Simulation summary

Calculations on the reaction In(CH3)2* → InCH3* + CH3* (decomposition of an adsorbed fragment; the group's CH3 moves to a surface Ga atom that is three or more bonds from its site, and its In atom bonds to a surface Ga atom that is bonded to its site) at two bonded surface atoms (Ga-CH3 and Sb-In(CH3)2) on otherwise clean GaSb(110) (1.58 nm² cell) with RPBE//r2SCAN+rVV10 (remark: r2SCAN+rVV10 missed its lab check on barriers; the surface rearranged as it relaxed) yield an activation barrier of 0.81 eV and a reverse barrier of 0.83 eV. With rev-vdW-DF2, we obtain for an ordered monolayer of the thiol C6H6S (R-SH → RS* + H*, R = phenyl, H* on a surface anion) on bare hexagonal La2O3(0001) (2.99 molecules per nm², 2 per cell) (remark: this kind of calculation missed its lab check; such tilts were far too large; includes a rearrangement of the surface) a mean tilt of the tails from the surface normal of 52.5 degrees. With HISS, we obtain for near-interfacial nitrogen vacancy in the Al₂O₃/Al₀.₂₅Ga₀.₇₅N(0001) system (in Al₀.₂₅Ga₀.₇₅N, 3.5 Å from interface 2 (Al₀.₂₅Ga₀.₇₅N (0001̄), N face, against Al₂O₃), 4 Ga neighbours) (remark: one site in one model; the same calculation in HSE06 missed its lab check) an effective correlation energy U (charge +1) of 2.51 eV and an effective correlation energy U (charge 0) of -0.08 eV. With RPBE//rev-vdW-DF2, we obtain for the reaction Mo((CH3)3CN)2(N(CH3)2)2* → Mo(CH3C(CH2)(CH3)N)((CH3)3CN)(N(CH3)2)2* + H* on Si-terminated Mo5Si3(110) (remark: the barrier may be too low, as DFT didn't follow the whole path) an energy of the transition state relative to the gas-phase reactant of 1.70 eV. Calculations on an O atom (of a hydroxyl; neighbours In at 2.14 Å (which has 5 O), In at 2.18 Å (6 O), In at 2.59 Å (6 O); H at 1.003 Å; 1.0 Å from the defect) at interstitial H (charge -1; as a hydroxyl; nearest metals In at 2.6 Å, In at 2.6 Å, In at 2.6 Å, Ga at 2.7 Å and Zn at 2.9 Å) in amorphous 5:1:6 indium-gallium-zinc oxide with r²SCAN (remark: not checked against measurements; a learned potential made the glass; it may ionize in a larger cell; metals trap two of the electrons, and in HSE06 such forms are almost never as stable as charge +1; includes a lasting rearrangement of the glass; without the cell's charged background, about 0.2 eV higher per unit of positive charge; with the core hole its sign may differ) yield an initial-state O 1s binding-energy shift (relative to its element's mean in the defect-free film) of 0.67 eV and an initial-state O 1s binding-energy shift (relative to the same atom without the defect) of 1.26 eV. With harmonic transition-state theory on RPBE//rev-vdW-DF2, we obtain for the reaction Zr(MeCp)2(CH3)* → Zr(MeCp)2* + CH3* on Si-terminated ZrSi2(021) (axes c < a < b) (remark: the barrier may be too low, as DFT didn't follow the whole path) a log10 of the forward rate constant in s⁻¹ (200 °C) of 8.7, a log10 of the forward rate constant in s⁻¹ (300 °C) of 9.5, a log10 of the forward rate constant in s⁻¹ (400 °C) of 10.1 and a log10 of the backward rate constant in s⁻¹ (300 °C, per site at unit coverages) of -2.1. Calculations on the recoil ejection of O from the surface of bare bixbyite Y2O3(111) (outermost O atom with 3 O-Y bonds to the surface, recoil along the outward surface normal, 1.94 nm² cell, 0 K) with RPBE on r2SCAN geometries (remark: not checked against measurements) yield a frozen-atom removal energy (to take neutral O far away with every atom frozen) of 9.03 eV. With PBEsol on HSE06 geometries, we obtain for Ga on the Si site neighboring an interstitial Cu atom (Ga_Si–Cuᵢ) in α-quartz SiO₂ (charge +1, spin 1/2, about C1 symmetry, nucleus: O with 1 Si at 1.64 Å, 1 Cu at 1.85 Å and 1 Ga at 1.91 Å, 1.85 Å from the atom with the most spin) an isotropic ¹⁷O hyperfine coupling a of -24.7 MHz, an axial ¹⁷O hyperfine coupling b (A∥ = a + 2b) of -18.4 MHz, a quadrupole coupling eQVzz/h of ¹⁷O of 5.26 MHz and a net spin on the atom (in its Voronoi cell) of 0.108 electrons. With transition-state theory with Eckart tunneling on PBE0-D3(BJ)//ωB97X-D3(BJ), we obtain for the gas-phase abstraction Ru(cymene)(chd) + OH → Ru(cyclo[CH2CHCHCHCHCH])(cymene) + H2O (chd: 1,3-cyclohexadiene, cymene: p-cymene) (remark: not checked against measurements; overstated, as the saddle lies below the reactants) a log10 of the rate constant in cm³ molecule⁻¹ s⁻¹ (100 °C, high-pressure limit) of -10.8, a log10 of the rate constant in cm³ molecule⁻¹ s⁻¹ (200 °C, high-pressure limit) of -11.2, a log10 of the rate constant in cm³ molecule⁻¹ s⁻¹ (300 °C, high-pressure limit) of -11.5 and a log10 of the rate constant in cm³ molecule⁻¹ s⁻¹ (400 °C, high-pressure limit) of -11.7. With r2SCAN+rVV10, we obtain for HBr on InP(100) (2×2) with P dimers each bearing a single H (adsorbed as the whole molecule, 0.72 per square nanometre) (remark: at best metastable, as a reacted form is lower in r2SCAN+rVV10) a shortest bond from adsorbate H to surface P of 1.96 Å and a largest change in Br-H bond length on adsorption of 0.118 Å. With rev-vdW-DF2, we obtain for Si2Cl6 adsorbed on Ni-terminated δ-Ni2Si(100) (axes b < a < c) precovered with 22.9 Ni per nm² (slab cell with a surface area of 1.05 nm²) (remark: this method missed its lab check on clean surfaces) an adsorption energy (negative if bound) of -1.20 eV and a change in adsorption energy from the clean surface (positive if weaker) of -0.10 eV. With r²SCAN, we obtain for an extra Ni atom in amorphous TiSi2O6 (mean over cells' lowest sites) (remark: not checked against measurements; a learned potential made the glass; an electronic state is unsure) a transition level above valence band (+1/0) of 2.84 eV. With r²SCAN, we obtain for a Zn atom (bonded to 4 O; 3.86 Å from the defect) at interstitial H (charge +1; as a hydroxyl; nearest metals Zn at 2.4 Å, In at 2.6 Å, In at 2.7 Å, In at 2.8 Å and Zn at 2.8 Å) in amorphous In-Zn oxide (In:Zn = 5:1) (remark: such values missed their lab check; a learned potential made the glass) a quadrupole coupling C_Q of ⁶⁷Zn of 24.4 MHz and a field-gradient asymmetry η of 0.86. With PBEsol ΔSCF on r2SCAN+rVV10 geometries, we obtain for a Cl atom (in Cl3Ti; bonded to Ti) of the adsorbed product of the step TiCl4 → TiCl3* + Cl* on clean (101̄0) surface of AlN (surface coverage 1.08 nm⁻²) (remark: its lab check passed, but had no case like this; the product may have lower forms) a core-level Cl 2p3/2 binding energy (from the vacuum level of the adsorbate-free surface, calibrated to one measured line) of 203.05 eV. With HSE, we obtain for arsenic on the aluminum site near the interface of Al₂O₃ on cation-terminated In₀.₅Ga₀.₅As(001) (1.5 Å into the amorphous Al2O3 from interface 1, the upper cation-terminated (001) face of In0.5Ga0.5As against Al2O3, at a site bonded to 4 O) (remark: one site in one model; includes a wider rearrangement of the stack; not converged with the cell's size; this method missed its lab check) an effective correlation energy U (charge -1) of -0.01 eV. Calculations on the pre-reactive complex for the protonolysis reaction Rh(OH)₂F₄ + H₂O → Rh(OH)₃F₃ + HF in the gas phase (quartet state) with ωB97X-D3(BJ) yield an entropy at 298 K and 1 bar relative to the separated reactants of -146.1 J/(mol K), a O-O distance (additional bond between the two reactants) of 2.12 Å, a O-O Mayer bond order (additional bond between the two reactants) of 0.40, a total Hirshfeld charge on the first reactant's atoms of -0.17 e and a net spin population on the first reactant's atoms of 2.68. With r2SCAN molecular dynamics, we obtain for the recoil ejection of TiH from the surface of clean TiN(100) surface after addition of 5.6 H/nm² (whole-group outward normal kick of TiH (shared ligands counted), surface bonds 4 Ti-N + 3 H-Ti, Ti depth 2.37 Å below the highest atom, 0.71 nm² cell at 0 K) (remark: not checked against measurements; it passes close to another atom) a threshold recoil energy of 8.66 eV. With r²SCAN, we obtain for a Ga atom (bonded to 5 O; 2.45 Å from the defect) at interstitial H (charge +1; as a hydroxyl; nearest metals Ga at 2.4 Å, In at 2.6 Å, Ga at 2.7 Å, Ga at 2.7 Å and In at 3.2 Å) in amorphous 3:2:1 indium-gallium-zinc oxide (remark: not checked against measurements; a learned potential made the glass; without the cell's charged background, about 0.2 eV higher per unit of positive charge; with the core hole its sign may differ) an initial-state Ga 1s binding-energy shift (relative to its element's mean in the defect-free film) of -0.04 eV and an initial-state Ga 1s binding-energy shift (relative to the same atom without the defect) of 0.40 eV. Calculations on GaSb (space group F-43m) doped with 2.7×10²⁰ cm⁻³ Si occupying 1.56% of the Ga sublattice (non-SOC calculation, ordered array of charge-neutral dopants, undoped r2SCAN+rVV10 cell parameters) with LAK on r2SCAN geometries (remark: not checked against measurements; the sampled k-points may miss some valleys) yield a Fermi level above the conduction band edge (undoped host with as many electrons in jellium) of 0.348 eV. Calculations on Li on the Ga site neighboring S on the O site (Li_Ga–S_O) in monoclinic Ga₂O₃ (charge -1, spin 1/2, on the Ga site with 4 O at a mean 1.84 Å and the O site with 3 Ga at a mean 1.91 Å, about Cs symmetry, nucleus: O with 4 Ga at 1.87 to 2.09 Å, 3.03 Å from the atom with the most spin, mean of 2 alike) with HSE (remark: this charge is never the stable one) yield an isotropic ¹⁷O hyperfine coupling a of -6.59 MHz, an axial ¹⁷O hyperfine coupling b (A∥ = a + 2b) of -3.90 MHz, a quadrupole coupling eQVzz/h of ¹⁷O of -2.57 MHz, a field-gradient asymmetry η of 0.13, a net spin on the atom (in its Voronoi cell) of 0.024 electrons and a net s spin on the atom (in its PAW sphere) of 0.001 electrons. Calculations on a bilayer of GaSe-type GaInS2 (S-In-Ga-S from the bottom) on PtSe2 in AbC AccA stacking (stacking sequence read from the bottom up, capital letters denote anions, lattice-matched by strain) with r2SCAN+rVV10 (remark: not checked against measurements) yield a valence band maximum relative to the vacuum above (at 0.25 of the way from Γ to K) of -5.439 eV, a share of the valence band maximum on layer 1 from the bottom of 82 %, a share of the valence band maximum on layer 2 from the bottom of 18 %, a conduction band minimum relative to the vacuum above (at 0.48 of the way from Γ to M) of -3.886 eV, a share of the conduction band minimum on layer 1 from the bottom of 94 % and a share of the conduction band minimum on layer 2 from the bottom of 6 %. Calculations on the AbC BcA-stacked PtSSe/ZrS₂ heterobilayer with PtSSe on top, ordered Se-Pt-S from the bottom (stacking sequence read from the bottom up, capital letters denote anions, lattice-matched by strain) with rev-vdW-DF2 (remark: not checked against measurements; sensitive to the choice of valence shells) yield an energy relative to AbC AbC stacking of 25.70 meV per unit cell and an interlayer spacing between the facing atomic planes of 3.067 Å. Calculations on [FeI(H₂O)₅]+ in water (octahedron, 2S+1 = 5) with ωB97M-V/SMD//B3LYP-D4 with no outer waters yield an intrinsic atomic orbital charge on Fe of 1.38 e, an intrinsic atomic orbital charge on the I ligand of -0.81 e, a mean intrinsic atomic orbital charge per water ligand of 0.08 e, an intrinsic atomic orbital charge on the most positive H of 0.436 e and a spin population on Fe of 3.79. Calculations on the etch step *OH + *OH → *O + H2O(g) (H2O forming from OH and a neighbouring OH; once the site has reacted with 2 HF) on bare rutile GeO2(110) (1.07 nm² cell) with transition-state theory on HSE06-D3(BJ)//r2SCAN+rVV10 (remark: not checked against measurements; sensitive to the slab's thickness; the initial surface may have a lower form; the products lie above the transition state) yield a log10 of the rate constant of crossing the barrier in s⁻¹ (25 °C) of -21.4, a log10 of the rate constant of crossing the barrier in s⁻¹ (250 °C) of -6.4 and a log10 of the rate constant of crossing the barrier in s⁻¹ (600 °C) of 1.6.